Simulation summary

Crystal  Symmetry  Case  Theory  Remark  Result
PbF3 (0 0 1)  #225  slab thickness = 9.0 Å  DFT (PBEsol)  -  electron affinity 5.9 eV
LiF2H (10-10)  #166  slab thickness = 5.2 Å  GW (G0W0 from PBE)  doubtful  theoretical lowest direct band-gap energy E_dir 11.31 eV
FrLiZnPo2 (1 0 0)  #119  slab thickness = 4.6 Å  r2SCAN+D3(BJ)-ATM  doubtful: it includes the strain energy of another functional's geometry  surface energy σ 0.3 J/m^2
LiInI4O12  -  Sn substituting for I (site 2 of 2) in a sheet, sublattice concentration 1/8  DFT (r2SCAN)  -  unit-cell edge length a 4.794 Å; cell length b 6.328 Å; thickness excluding van der Waals radii 7.272 Å; average distance from the dopant site to its 3 nearest neighbors 1.986 Å; change in the in-plane area per atom -3.828 %
HfSnS3Se  Imm2  Br substituting for S (site 1 of 3), 1 in 12  SCAN  -  theoretical maximum gap around the Fermi energy 0.425 eV; theoretical HOMO-LUMO gap 0.000 eV
YLuNi8Cd2  P-4m2  -  DFT (r2SCAN)  -  cell volume per atom 14 A^3/atom
La4Ni3PdZn2  #8  -  DFT (r2SCAN)  -  aggregate compressional wave velocity VP 3.658 km s⁻¹; speed of sound (shear waves, polycrystal) 1.614 km s⁻¹; θD from the mean sound velocity 196.6 K
Ti3Mo3Al2  R32  (10-10) surface, 4.1 Å film  r2SCAN+SOC  -  work function φ 3.9 eV
Cd6SSe2Te3  #8  Hg substituting for Cd (site 5 of 6), sublattice concentration 1/18  hybrid DFT (HSE06)  -  theoretical maximum gap around the Fermi energy 1.046 eV; theoretical HOMO-LUMO gap 1.046 eV
Nb2MoRu4Ag  #123  Cu substituting for Ag, sublattice concentration 1/4  hybrid DFT (HSE06)  -  electronic density of states near the Fermi level (within about 0.4 eV) 0.501 states/eV per atom
Sn2SeS  #6  -  DFT (LDA)  doubtful: it includes the strain energy of another functional's geometry  enthalpy of mixing ΔH_mix from the Cmcm end members SnSe and SnS 8.636 meV/atom
KRb2Tl3I6  #12  -  M08-SO  -  theoretical energy gap 5.4 eV
tetragonal MoGe2 (1 0 0)  -  slab thickness = 9.9 Å  DFT (PBEsol)  -  work function φ 4.7 eV
Nb2W3Mo4 (11-20)  #164  slab thickness = 6.7 Å  r2SCAN+SOC  -  electronic density of states near the Fermi level (within about 0.2 eV) 0.879 states/eV per atom
Ga5As4Sb (1 0 0)  #82  slab thickness = 13.6 Å  sX-LDA  -  theoretical energy gap 1.2 eV
CaPtP  P-3m1  neutral Ca vacancy, 54-atom cell  HSEsol  -  electronic density of states near the Fermi level (within about 0.4 eV) 0.375 states/eV per atom
Cu2HgSnTe4  I-42m  Mo substituting for Hg, 1 in 4  hybrid DFT (HSE06)  -  theoretical HOMO-LUMO gap 0.000 eV; largest atomic spin magnetic moment 1.687 μB
SrPd3P  #6  -  r2SCAN+rVV10  -  electronic density of states near the Fermi level (within about 0.4 eV) 0.371 states/eV per atom
Pt8Ni (1 0 0)  #139  slab thickness = 8.2 Å  DFT (r2SCAN)  doubtful  surface energy σ 2.2 J/m^2
HgTlInPbBr4  #8  -  MS0  -  directional harmonic mean hole mass ⟨1/mh*⟩⁻¹ 0.706 m₀
LiBeN (0 0 1)  #14  slab thickness = 11.8 Å  PBEsol+D3(BJ)  doubtful: it includes the strain energy of another functional's geometry  surface energy σ 3.1 J/m^2
CoGa2Al6  #157  neutral antisite Al on the Ga sublattice, periodic cell with 54 atoms  DFT (PBEsol)  -  electronic density of states near the Fermi level (within about 0.4 eV) 0.288 states/eV per atom
RhPt2Sn4  R-3m  -  PET-OMAD-S (machine-learned potential)  -  isotropic shear modulus μ (Hill approximation) 36.75 GPa; Hill-averaged Young's modulus 100.0 GPa; elastic constant C11 158.7 GPa; elastic constant C12 112.9 GPa; elastic constant C13 85.32 GPa; elastic constant C33 192.1 GPa
Ti2RhSi2 (0 0 1)  #12  slab thickness = 7.9 Å  DFT (LDA)  doubtful: it includes the strain energy of another functional's geometry  surface energy σ 2.5 J/m^2